Crystal	Symmetry	Functional	Shear modulus G [GPa]	Elastic modulus (E) [GPa]
Ta4Fe4Si7	I4/mmm	DFT-r2SCAN	132	326
Hg2GeSiAs4	I-4	DFT-PBEsol	31	79
RbPbAsO4	P21/m	r2SCAN+rVV10	10	25
BaAl3Si	I4mm	DFT-r2SCAN	39	96
Pd4ZnAl3	R3	DFT-r2SCAN	47	128
Y2Hf3N4	P-3m1	DFT-r2SCAN	138	337
Hg2Ni2OF6	Fd-3m	DFT-r2SCAN	34	92
Ba2Ga3Sn	Pmm2	DFT-r2SCAN	34	79